rhombohedral ClH6IO2 [R3m, no. 160] was studied in r2SCAN+D3(BJ), where its min. optical phonon freq. at Γ (imag. as negative) equals 68.38 cm⁻¹.

CsLuSeTe [R3m] was studied in r2SCAN, where its E_form equals -1.8 eV/atom.

Within PET-OMAD-S (machine-learned potential), HfZr3N4 [Pmmm] is found to have a B0 of 247 GPa.

Within PET-MAD-S 1.6 (machine-learned potential), rhombohedral Mg3Pb4S7 [R-3m, no. 166] (+1.5% uniaxial strain parallel to [0001]) is found to have an E_strained − E_unstrained of 1.395 meV atom⁻¹ and a uniaxial stress (tension positive) of 1.341 GPa.

Within DD-PBE0, monoclinic AlFrS2 [C2/c, no. 15] (in the FrGaS2 lattice) is found to have a calculated minimum direct band gap of 5.228 eV.

monoclinic Mg2NbO6Sc [C2/m, no. 12] was studied in r2SCAN, where its hole effective mass mh* harmonically averaged over directions equals 1.174 m0.

trigonal F6MoSr [P312, no. 149] (-0.8% biaxial strain parallel to (11-20)) was studied in mBJ, where its magnetic moment equals 0.2 μ_B/atom.

monoclinic AsBiGe2Se5 [Cm, no. 8] was studied in PBEsol, where its density equals 6.139 g/cm3, its ⟨dNN⟩ equals 2.591 Å, its unit-cell edge length a equals 12.50 Å, its cell length b equals 5.594 Å, its unit-cell parameter c equals 8.841 Å and its β angle of the conventional unit cell equals 133.9 °.

tetragonal Al4AsSb3 [I-42m, no. 121] was studied in PBEsol, where its min. optical phonon freq. at Γ (imag. as negative) equals 66.99 cm⁻¹.

Within r2SCAN+SOC, orthorhombic CN5Nb6 [Amm2, no. 38] is found to have an E_form of -1.2 eV/atom.

In5P2Sb3 [R3m] was studied in HSE06, where its mean atomic volume equals 31 Å³/atom.

Within PBEsol, monoclinic Ga3SSbSe4Te [Cm, no. 8] (remark: doubtful: the cell and its end members may not have kept one structure) is found to have a SbGa3Se4Te2–SbGa3Se4S2 mixing energy (Cm endmembers as reference) of 21.28 meV atom⁻¹.

Within GFN1-xTB (tight binding), orthorhombic AsIn3P2 [Pmn21, no. 31] is found to have a mean atomic volume of 27 Å³/atom.

Cd2SSe [I-42d] was studied in HSE06, where its calculated band-gap energy equals 1.8 eV.

Within optB88-vdW, orthorhombic N2SSc3 [Immm, no. 71] (remark: doubtful: it includes the strain energy of another functional's geometry) is found to have an E_form of -2.1 eV/atom.

Within r2SCAN, cubic Mo2NbV [F-43m, no. 216] is found to have a DOS near EF (about ±0.2 eV) of 0.731 states/eV per atom, an average vF of 6.246 10⁵ m/s, a direction-averaged ωp of 7.542 eV and a product of resistivity and electron mean free path, averaged over directions of 6.635 10⁻¹⁶ Ω m².